DFT results

According to DFT-r2SCAN, Cs4SeSO6 (space group P3m1) has an enthalpy of formation of -1.75 eV per atom.
At the DFT (LDA) level, Al3Co2 (space group #166) (remark: doubtful: it includes the strain energy of another functional's geometry) shows an enthalpy of formation of -0.21 eV per atom.
According to DFT-r2SCAN, Ti2Nb4TaC7 (space group #166) has an enthalpy of formation of -0.81 eV per atom.
At the DFT-PBEsol level, PtPdPTe3 (space group #12) shows an enthalpy of formation of -0.28 eV per atom.